barium scandium lead oxide Ba<sub>3</sub>ScPb<sub>2</sub>O<sub>9</sub> (P-3m1), Sb<sub>Pb</sub> center, 1/4 substitution by DFT (PBEsol) → substitution energy -4.2 eV
indium gallium phosphide InGa<sub>4</sub>P<sub>5</sub> (I-4), Hg<sub>Ga</sub> center, 1/12 substitution by r²SCAN+D3(BJ)-ATM → calculated widest gap near the Fermi level 1.726 eV, calculated gap between filled and empty levels 0.000 eV
intermetallic MgZn<sub>3</sub>Ga<sub>2</sub> (Immm), Sn<sub>Mg</sub> center, 1/6 substitution by r²SCAN+rVV10 (remark: doubtful: it includes the strain energy of another functional's geometry) → substitution energy 1.3 eV
InAl<sub>3</sub>Sb<sub>3</sub>As (P1) by DFT (PBEsol) → volume 29 Å³/atom
indium gallium aluminum arsenide In<sub>3</sub>GaAl<sub>3</sub>As<sub>7</sub> (Imm2), neutral V<sub>Al</sub> center (site 2 of 3), 28 atoms per supercell, pure elements as reference by DFT (PBEsol) → formation energy 3.7 eV
HfPtPd2 (Cmcm) by r²SCAN+SOC (remark: doubtful: it includes the strain energy of another functional's geometry) → formation energy -1.0 eV/atom
intermetallic TaPd(110) slab (P4/mmm), 9.8 Å thick film by LDA (VWN) (remark: doubtful: it includes the strain energy of another functional's geometry) → surface energy 2.8 J/m2
intermetallic Ag<sub>3</sub>In<sub>2</sub>Sn<sub>2</sub>(110) slab (C2/m), 9.0 Å thick film by OFR2 → density of states within about 0.2 eV of the Fermi level 0.373 states/eV per atom